According to WC, Ca2TiMnO6 in P4/mmm (remark: not the ground state; doubtful: it includes the strain energy of another functional's geometry) has an energy of formation of -2.97 eV/atom.
At the SevenNet-l3i5 (machine-learned potential) level, AuMn$_3$Zn$_2$ in P$\bar{3}$m1, no. 164 shows an energy of formation of 0.02 eV/atom.